Computed values

1. In6AsSb5 (Pmm2), constrained to the Ga6AsSb5 lattice: HSE calculated energy gap 1.09 eV
2. Sr6ZrO8 (Fm-3m), at 2 GPa: DD-RSH-CAM calculated smallest direct gap 6.869 eV
3. Ga6N2P3As (P3m1), +3% (0001) biaxial strain: HISS average volume per atom 18.1 A^3/atom
4. ordered SnS0.5Te1.5 (P-3m1): HSE calculated energy gap 0.00 eV
5. ordered In0.4Al0.6P (I-4m2): TM electron effective mass m* 0.33 mₑ
6. Ag2HgSiSe3Te (Cm), +1.5% biaxial strain parallel to (001), zero out-of-plane strain: HSE calculated energy gap 0.71 eV
7. ordered Nb0.25Ta0.75 (Immm), at 8 gigapascals: HSE density of states N(E) averaged over approximately E_F ± 0.2 eV 1.017 states/eV per atom, mean Fermi velocity ⟨v_F⟩ 5.466 10⁵ m/s
8. LaScCu2 intermetallic (Fm-3m): DFT-LDA density of states N(E) averaged over approximately E_F ± 0.2 eV 1.008 states/eV per atom
9. MgCN2 (R-3m), at 16 gigapascals: GGA-PBEsol electron effective mass m* 0.95 mₑ
10. Au9CdIn2 intermetallic (P-3m1): HSE enthalpy of formation -0.14 eV atom⁻¹
11. Ni3FeAl4 intermetallic (P4/mmm): GGA-PBEsol incompressibility 178 GPa
12. CuSnBi intermetallic (P6_3mc), at 2 gigapascals: r²SCAN a-axis lattice constant 4.293 Å, length of lattice vector c 8.980 Å, theoretical density 9.068 g/cm^3, mean nearest-neighbor separation 2.691 Å, shortest Cu nearest-neighbour distance 2.635 Å, longest Cu–neighbour distance in the first coordination sphere 3.181 Å
13. La4Mg3Ga (R-3m), at 1 GPa: BEEF-vdW average volume per atom 29.4 A^3/atom
14. ordered ZnS0.25Se0.75 (P3m1): Stillinger-Weber (force field) average volume per atom 22.1 A^3/atom
15. TaGa2Al3 (P-4m2): HSE average volume per atom 16.9 A^3/atom
16. Ge3Ga3Sb3SeS2 (P31m): HSE06+D3(BJ) average volume per atom 25.0 A^3/atom